DFT results

crystal  space group  system  theory  result  lab value
hexagonal BTO (BaTiO3)  P63/mmc  -  HSE06  calculated minimum direct energy gap 3.32 eV  BaTiO3 (tetragonal, P4mm): smallest direct gap 3.13 eV (single crystal, 298 K, from k^2 extrapolation, optical absorption edge)
tetragonal LiY4AlSi2  I4/mcm  -  r²SCAN  formation energy from the elements -0.60 eV atom⁻¹  -
Y6HfTcSi8O28  P1  (110) surface  r²SCAN  surface energy σ 1.20 J/m^2  -
tetragonal MgBeSi2As4  I-4  Ge_As center  the study of a defect (r²SCAN, along one configuration coordinate)  defect Huang-Rhys factor S 8.3; room-temperature spectral width of the acceptor emission 0.30 eV  -
Ni2O3  R-3  -  r²SCANh  maximum atomic magnetic moment μ_max 1.61 Bohr magnetons; saturation magnetisation μ_0M_s 0.00 T; magnetic energy difference ΔE = E_other − EFM (lowest-energy other order) -6 meV per magnetic atom  -
tetragonal TiSiSb  P4/nmm  -  r²SCAN  formation energy from the elements -0.48 eV atom⁻¹  -
ZnAl2SiN4  I-42m  (102) surface  r²SCAN  ionization potential 5.38 eV  -
trigonal Mg4Re2Te3O20  P-3  -  r²SCAN+rVV10  formation energy from the elements -1.80 eV atom⁻¹  -
Mn3Co  P4/mmm  (112) surface  r²SCAN  vacuum work function 4.07 eV  -
θ-copper dialuminide  I4/mcm  -  the RPA on formation and cohesion (on r²SCAN's orbitals)  formation energy E_f at the RPA level -0.15 eV atom⁻¹; RPA atomization energy per atom 3.38 eV atom⁻¹  formation enthalpy -9.75 kcal/mol, or -0.141 eV/atom (298 K)
monoclinic YCu3O6  C2/m  -  r²SCAN+U+rVV10  calculated density 5.51 g/cm3; ΔE vs. competing phases 138 meV/atom  -
orthorhombic W2Ni2Pd3  Immm  -  r²SCAN  formation energy from the elements 0.00 eV atom⁻¹  -
orthorhombic MoGeSi  Pnma  -  LDA  net magnetization 0.00 μB per atom  -
rhombohedral Ti5Nb3B8C4  R-3m  -  r²SCAN  atomic volume 9.5 Å³ per atom  -
monoclinic Hf3AlBiN2  P2/m  -  r²SCAN  atomic volume 16.2 Å³ per atom  -
monoclinic Lu4In2Se7  P21/m  -  HSE06  calculated band gap 1.04 eV  -